First-principles data

a free-standing (001) film of 8 cation layers cut from antipolar orthorhombic (Pbca) HfO2, indexed on a 10.0 × 5.2 × 5.0 Å cell, bare; one-shot HSE06 on r2SCAN+rVV10 orbitals and geometries (remark: not checked against measurements; the k-mesh can miss a band edge); E_vac − E_CBM(bulk) averaged over both faces 2.46 eV
free-standing ZrO2 slab (parent phase: non-polar orthorhombic Pbcn, orientation: (011), cation layers: 8), orientation given for a 5.0 × 5.6 × 5.2 Å bulk cell, each surface carrying 3 adsorbed H2O per 38 Å²; one-shot HSE06 on r2SCAN+rVV10 orbitals and geometries (remark: not checked against measurements; the Pbcn crystal isn't quite a minimum; sensitive to the arrangement of H; the k-mesh can miss a band edge); electron affinity χ referenced to the bulk CBM on the side with the higher vacuum level 1.29 eV; bulk-based EA of the surface with the lower E_vac 0.77 eV
M-phase (P21/c) Hf0.5Zr0.5O2 (100) film with 5 layers of metal ions and vacuum on both sides, alternately stacked hafnium and zirconium planes, uncoated; HSE06 on r2SCAN+rVV10 geometries (remark: not checked against measurements; the k-mesh can miss a band edge); electron affinity χ referenced to the bulk CBM on the side with the higher vacuum level 3.22 eV; bulk-based EA of the surface with the lower E_vac 2.97 eV